Calculated properties

PBE gives LaTe2 (lanthanum ditelluride) [Pnma] a mass per unit volume of 6.72 g/cm³, an energy relative to competing phases of 129 meV/atom, an E_coh per atom of 4.29 eV atom⁻¹ and a D(E_F) of 0.97 per eV per atom. As measured, LaTe2 (Fe2As structure, P4/nmm) has a density of 6.82 g/cm³. r2SCAN predicts that V2O(BO3) [Pnma] has a mass per unit volume of 4.34 g/cm³, an energy relative to competing phases of 8 meV/atom, an E_coh per atom of 6.41 eV atom⁻¹ and a D(E_F) of 0.38 per eV per atom. r2SCAN gives Hf2CS MAX phase [P63/mmc] a mass per unit volume of 11.20 g/cm³, an E_coh per atom of 7.31 eV atom⁻¹ and a D(E_F) of 0.14 per eV per atom. PBE+D3 gives N2S6O4 [P1] a mass per unit volume of 2.12 g/cm³. r2SCAN predicts that SrPtZn2 [Cmcm] has a mass per unit volume of 7.95 g/cm³, an energy relative to competing phases of 7 meV/atom, an E_coh per atom of 3.23 eV atom⁻¹ and a D(E_F) of 0.47 per eV per atom. r2SCAN gives EuNiAl4 [Cmcm] a mass per unit volume of 4.99 g/cm³, an energy relative to competing phases of 5 meV/atom, an E_coh per atom of 4.03 eV atom⁻¹ and a D(E_F) of 0.36 per eV per atom. PBE predicts that Cs3Sb (tricesium antimonide) [P63/mmc] has a mass per unit volume of 3.74 g/cm³, an E_coh per atom of 1.58 eV atom⁻¹ and a D(E_F) of 0.03 per eV per atom. When Cs3Sb (phase not stated) is measured, the density is 4.54 g/cm³ (X-ray density). r2SCAN predicts that LiSc2MoC2 [P-6m2] has a mass per unit volume of 3.91 g/cm³, an energy relative to competing phases of 80 meV/atom and a D(E_F) of 0.34 per eV per atom.